Simulation summary

* magnesium gallium oxide MgGa10O16 (R3m): Boltzmann equation in r2SCAN relative coherence contribution to the lattice thermal conductivity at 300 K (r2SCAN) 7.67 %, lattice thermal conductivity anisotropy ratio κ_max/κ_min at 300 K (BTE, r2SCAN) 1.08, minimum over directions of the lattice thermal conductivity κ_l at 300 K from r2SCAN Boltzmann transport 12.63 W m⁻¹ K⁻¹, mean relative phonon linewidth at 300 K (r2SCAN) 1.7 %, BTE-calculated mean phonon thermal conductivity κ_ph at 300 K using the r²SCAN functional 12.96 W m⁻¹ K⁻¹
* hocartite (Ag2FeSnS4): Boltzmann equation in r2SCAN relative coherence contribution to the lattice thermal conductivity at 300 K (r2SCAN) 9.31 %, mean relative phonon linewidth at 300 K (r2SCAN) 3.8 %
* barium niobium oxide BaNb4O10 (P1): Boltzmann equation in r2SCAN relative coherence contribution to the lattice thermal conductivity at 300 K (r2SCAN) 10.57 %, mean relative phonon linewidth at 300 K (r2SCAN) 2.0 %
* calcium hafnium oxide Ca2Hf3O8 (C2/m): Boltzmann equation in r2SCAN relative coherence contribution to the lattice thermal conductivity at 300 K (r2SCAN) 4.09 %, lattice thermal conductivity anisotropy ratio κ_max/κ_min at 300 K (BTE, r2SCAN) 1.73, minimum over directions of the lattice thermal conductivity κ_l at 300 K from r2SCAN Boltzmann transport 5.20 W m⁻¹ K⁻¹, mean relative phonon linewidth at 300 K (r2SCAN) 1.8 %, BTE-calculated mean phonon thermal conductivity κ_ph at 300 K using the r²SCAN functional 7.14 W m⁻¹ K⁻¹
* Zn3Ga2O6 (R3m): Boltzmann equation in r2SCAN relative coherence contribution to the lattice thermal conductivity at 300 K (r2SCAN) 3.38 %, lattice thermal conductivity anisotropy ratio κ_max/κ_min at 300 K (BTE, r2SCAN) 1.17, minimum over directions of the lattice thermal conductivity κ_l at 300 K from r2SCAN Boltzmann transport 9.34 W m⁻¹ K⁻¹, mean relative phonon linewidth at 300 K (r2SCAN) 2.8 %, BTE-calculated mean phonon thermal conductivity κ_ph at 300 K using the r²SCAN functional 10.42 W m⁻¹ K⁻¹
* KHo2CuSe4 (Cmcm): Boltzmann equation in r2SCAN relative coherence contribution to the lattice thermal conductivity at 300 K (r2SCAN) 7.09 %, lattice thermal conductivity anisotropy ratio κ_max/κ_min at 300 K (BTE, r2SCAN) 1.90, minimum over directions of the lattice thermal conductivity κ_l at 300 K from r2SCAN Boltzmann transport 1.51 W m⁻¹ K⁻¹, mean relative phonon linewidth at 300 K (r2SCAN) 2.3 %, BTE-calculated mean phonon thermal conductivity κ_ph at 300 K using the r²SCAN functional 1.99 W m⁻¹ K⁻¹
* calcium beryllium oxide CaBeO2 (P3_121): Boltzmann equation in r2SCAN relative coherence contribution to the lattice thermal conductivity at 300 K (r2SCAN) 5.10 %, lattice thermal conductivity anisotropy ratio κ_max/κ_min at 300 K (BTE, r2SCAN) 1.21, minimum over directions of the lattice thermal conductivity κ_l at 300 K from r2SCAN Boltzmann transport 8.72 W m⁻¹ K⁻¹, mean relative phonon linewidth at 300 K (r2SCAN) 1.7 %, BTE-calculated mean phonon thermal conductivity κ_ph at 300 K using the r²SCAN functional 9.32 W m⁻¹ K⁻¹
* magnesium beryllium selenide MgBe2Se3 (Cc): Boltzmann equation in r2SCAN relative coherence contribution to the lattice thermal conductivity at 300 K (r2SCAN) 0.98 %, lattice thermal conductivity anisotropy ratio κ_max/κ_min at 300 K (BTE, r2SCAN) 1.06, minimum over directions of the lattice thermal conductivity κ_l at 300 K from r2SCAN Boltzmann transport 18.88 W m⁻¹ K⁻¹, mean relative phonon linewidth at 300 K (r2SCAN) 0.6 %, BTE-calculated mean phonon thermal conductivity κ_ph at 300 K using the r²SCAN functional 19.37 W m⁻¹ K⁻¹
* zinc indium gallium oxide Zn3InGaO6 (R3m): Boltzmann equation in r2SCAN relative coherence contribution to the lattice thermal conductivity at 300 K (r2SCAN) 1.02 %, lattice thermal conductivity anisotropy ratio κ_max/κ_min at 300 K (BTE, r2SCAN) 1.95, minimum over directions of the lattice thermal conductivity κ_l at 300 K from r2SCAN Boltzmann transport 14.24 W m⁻¹ K⁻¹, mean relative phonon linewidth at 300 K (r2SCAN) 1.2 %, BTE-calculated mean phonon thermal conductivity κ_ph at 300 K using the r²SCAN functional 23.26 W m⁻¹ K⁻¹
* yttrium iron chromium oxide Y2FeCrO6 (P2_1/c): Boltzmann equation in r2SCAN relative coherence contribution to the lattice thermal conductivity at 300 K (r2SCAN) 8.29 %, mean relative phonon linewidth at 300 K (r2SCAN) 2.1 %
* KZnSb (P63/mmc): Boltzmann equation in r2SCAN relative coherence contribution to the lattice thermal conductivity at 300 K (r2SCAN) 1.91 %, lattice thermal conductivity anisotropy ratio κ_max/κ_min at 300 K (BTE, r2SCAN) 4.16, minimum over directions of the lattice thermal conductivity κ_l at 300 K from r2SCAN Boltzmann transport 0.93 W m⁻¹ K⁻¹, mean relative phonon linewidth at 300 K (r2SCAN) 2.4 %, BTE-calculated mean phonon thermal conductivity κ_ph at 300 K using the r²SCAN functional 2.89 W m⁻¹ K⁻¹
* AgIn3As2Te2 (P-4m2): Boltzmann equation in r2SCAN relative coherence contribution to the lattice thermal conductivity at 300 K (r2SCAN) 2.85 %, mean relative phonon linewidth at 300 K (r2SCAN) 2.8 %